| Formula | Case | Method | Remark | ¹⁷O quadrupole coupling C_Q (eQV_zz/h) [MHz] |
|---|---|---|---|---|
| amorphous In-Ga-Zn-O (In:Ga:Zn = 10:1:1) | O atom (bonded to 2 In and 1 Ga; 3.33 Å from the defect) at an O vacancy (charge 0; the missing O was bonded to 2 In and 1 Ga; nearest metals In at 1.7 Å, Ga at 1.8 Å, In at 2.6 Å, Zn at 3.7 Å and Ga at 3.8 Å) | HSE06 on r2SCAN geometries | such values missed their lab check; a learned potential made the glass | 5.04 |